crystal, symmetry, case, method, result
B2Be2O5, "P2_1, monoclinic", -, r²SCAN, mean atomic volume 7.1 Å³ per atom
F6KNbV, "Pmmm, orthorhombic", -, r²SCAN+U+rVV10, magnetization M 0.00 μB/atom
O6ReV, "R3, rhombohedral", -, r²SCAN+rVV10, G 23 GPa; E 61 GPa
EuPd2As2, I4/mmm, -, r²SCAN, mean atomic volume 19.3 Å³ per atom
As4K6Tc, "P6_3mc, hexagonal", "double counting: following, kelvin: 600", "PBEsol+DMFT at 600 K, paramagnetic", "Eg (DMFT, paramagnetic) 0.0 eV; m*/m_band (DMFT) 1.3; linear specific-heat coefficient γ (DMFT, per f.u.) 36.7 mJ/(mol K²); max. long-lived local moment mz (DMFT, PM phase) 0.7 μ_B; maximum instantaneous local moment along a single axis (DMFT) 1.84 μ_B"
Li2CuSb, F-43m, -, HSEsol, magnetization M 0.00 μB/atom
Cl6Cs2NaTi, "Fm-3m, cubic", -, PBE, D_calc 3.09 g cm⁻³; E_compound − E_competing phases 4 meV per atom; energy of cohesion 3.53 eV/atom
Ca5N6V2, "C2/m, monoclinic", -, r²SCAN+rVV10, magnetization M 0.00 μB/atom
S3Tm2, "R-3, rhombohedral", -, PBEsol, energy to promote an f electron to empty band states (Hubbard-I limit) 5.9 eV
half-Heusler MnRuSb, -, -, r²SCAN, largest atomic magnetic moment 3.73 μ_B; saturation magnetisation μ_0M_s 0.00 T; Fermi-level spin polarization magnitude 0.0 %; min(E_non-FM) − EFM -161 meV per magnetic atom
K4MgO12Te3, "R-3m, rhombohedral", -, r²SCAN, D_calc 4.35 g cm⁻³; E_compound − E_competing phases 19 meV per atom; energy of cohesion 3.90 eV/atom
I3SrTl, "R3c, rhombohedral", -, PBE, mean atomic volume 49.3 Å³ per atom
LaPt2Sn2, "P2_1/m, monoclinic", -, r²SCAN, formation energy -0.99 eV/atom
Na2TiSb2O8, C2/m, -, r²SCAN+rVV10, formation energy -2.08 eV/atom
Br2Pd3S4, "C2/m, monoclinic", -, optB86b-vdW, calculated lowest direct bandgap 0.66 eV
KOs2O6, I4122, -, r²SCAN+rVV10, D_calc 6.73 g cm⁻³; E_compound − E_competing phases 40 meV per atom; energy of cohesion 5.24 eV/atom; electronic density of states at the Fermi level N(EF) 0.24 per eV per atom